DFT results

Compound, Symmetry, System, Method, Relative change in volume ΔV/V0 [%]
Sn3Ge2SiN8, R3m, at 3 GPa, r2SCAN meta-GGA, -1.303
GaAl2As3, "I-4m2, #119", pressurized to 2 GPa, r2SCAN meta-GGA, -2.482
La2MgZnN, "P4/mmm, #123", pressurized to 3 GPa, DFT (PBEsol), -3.798
Ca3La2, R-3m, at 8 GPa, r2SCAN meta-GGA, -23.62
LaAuGa6, P4/mmm, at 5 GPa, r2SCAN meta-GGA, -5.141
CdZn3SeTe3, "R3m, #160", pressurized to 8 GPa, r2SCAN meta-GGA, -11.41
SrCaPt3Zn, "R3m, #160", pressurized to 5 GPa, r2SCAN meta-GGA, -3.886
YAu2Ge2, "I4/mmm, #139", pressurized to 6 GPa, r2SCAN meta-GGA, -4.951